Computed values

* InGaZnO4 (R3m) with Al on 25% of the Zn sites (3.1×10²¹ cm⁻³), crystal with Ga and Zn in separate layers, periodic array of neutral dopants, at the undoped r2SCAN lattice, no spin-orbit coupling: HSE06 on r²SCAN geometries (remark: not checked against measurements) Fermi level above the conduction band edge (undoped host with as many electrons in jellium) 2.116 eV